Calculated properties

According to N12, tetragonal La₃FeSn [P4mm] (remark: without LO-TO splitting) has a highest phonon wavenumber at q = 0 (without LO–TO splitting) of 138 cm⁻¹. At the MACE-MPA-0 (machine-learned potential) level, Ge4SiC3 [P3m1] shows an average volume per atom of 15.1 Å^3/atom. At the DFT (r2SCAN) level, orthorhombic TiFe₂Co₂Au [Imm2] (+2% biaxial strain in (001), no Poisson relaxation) (remark: doubtful; without LO-TO splitting) shows a highest phonon wavenumber at q = 0 (without LO–TO splitting) of 306 cm⁻¹. At the PBEsol+D3(BJ) level, CsRbH4As2 [Pm] (remark: doubtful: it includes the strain energy of another functional's geometry) shows a formation energy from the elements of -0.21 eV/atom. At the PBEsol+DMFT level, hexagonal cobalt digermanide [P-62m] shows a long-time d-shell moment in the paramagnet (maximum over sites) of 0.346 μB, a largest instantaneous d-electron local moment of 1.435 μB and a ratio of the quasiparticle effective mass to the band mass of 1.415. At the DFT (r2SCAN) level, tetragonal AgHI₂ [I4/mcm] shows a formation energy from the elements of -0.11 eV/atom. According to DFT (r2SCAN), tetragonal ordered Cd₀.₅Zn₀.₅S [P-4m2] ([001] axis strained uniaxially by -0.8%) has a lattice constant a of 3.970 Å, a unit-cell parameter c of 5.664 Å, a mass per unit volume of 4.500 g/cm³, an average nearest-neighbor distance of 2.398 Å, a minimum first-shell coordination distance d_min of Zn of 2.354 Å and a distance from zinc to the furthest atom in its first coordination sphere of 2.354 Å. At the r²SCAN+D3(BJ) level, rhombohedral cadmium carbodiimide [R-3m] (+3.6% shear, axes [11-20] and [1-100]) (remark: without LO-TO splitting) shows a highest phonon wavenumber at q = 0 (without LO–TO splitting) of 2053 cm⁻¹. According to PET-OMAD-S (machine-learned potential), CaLiSn [I4/mmm] has an isotropic shear modulus μ (Hill approximation) of 19.24 GPa, a Young's modulus (Voigt–Reuss–Hill average) of 48.33 GPa, a stiffness matrix element C11 of 60.13 GPa, a stiffness matrix element C12 of 15.70 GPa, a stiffness matrix element C13 of 22.48 GPa and a stiffness matrix element C33 of 56.06 GPa. At the DFT-LDA level, tetragonal GaBP₂ [P-4m2] (remark: doubtful: the gap is so narrow that the bands may be inverted) shows a directional harmonic mean hole mass ⟨1/mh*⟩⁻¹ of 0.233 mₑ. At the SCAN+rVV10 level, cubic Mg₂PtAg [Fm-3m] shows a formation energy from the elements of -0.68 eV/atom. At the DD-RSH-CAM+SOC level, PbLa2TiO6 [P21/c] shows a calculated direct band gap of 3.553 eV.